First-principles data

Bi2CdTe4 (space group R-3m) by r2SCAN+rVV10 -> net magnetization 0.00 Bohr magnetons per atom
YbNi (space group Pm-3m, #221) by r2SCAN+rVV10 -> net magnetization 0.00 Bohr magnetons per atom